First-principles data

- Al2SeS (space group P-6m2): PBE+D3(BJ) mean electron mass 0.68 m_e
- B-Ta2O5 (space group C2/c), at 4 GPa: DFT (PBEsol) mean electron mass 1.50 m_e
- NaPO3 (space group R3m), on the lattice of AgPO3: rev-vdW-DF2 mean electron mass 0.57 m_e
- moissanite-6H (silicon carbide), +1% uniaxial strain along [11-20]: DFT (PBE) (remark: doubtful: the k-points may have missed a band edge, or a crossing of bands) mean electron mass 0.50 m_e; vs experiment: unstrained SiC (6H, P63mc): electron mass 0.61 m_e
- HfSnS4 (space group Imma): AM05 mean electron mass 0.20 m_e
- Ga2CS (space group R3m): WC mean electron mass 0.32 m_e
- In3PAs2 (space group I-4m2): DFT (r2SCAN) mean electron mass 0.03 m_e
- SnGe2SiO8 (space group P3), at 5 GPa: DFT (PBEsol) mean electron mass 0.68 m_e
- AlB3N4 (space group Imm2): rev-vdW-DF2 mean electron mass 0.65 m_e
- 2H-CuScO2 (space group P63/mmc), -1% biaxial strain in the (0001) plane: DFT (PBE) mean electron mass 1.11 m_e
- Li2Co3NbO8 (space group R-3m), -2% uniaxial strain along [1-100]: DFT (PBE) (remark: doubtful) mean electron mass 1.26 m_e
- wurtzite CdSe (space group P63mc): DFT (PBE) mean electron mass 0.07 m_e; vs experiment: electron mass 0.13 m_e (at Γ)